PBEsol ΔSCF on r²SCAN geometries run on silicon-I, substitutional Pt paired with substitutional Sn, charge +2, atom: Sn with 3 Si at 2.55 to 2.56 Å and 1 Pt at 2.59 Å, part of the defect (remark: such values missed their lab check, which had only other elements; one k-point can split like atoms by about 0.3 eV; less sure, as charge may have moved towards the hole) finished: ΔEB(Sn 3d) relative to Sn_Si (q = 0) = 0.67 eV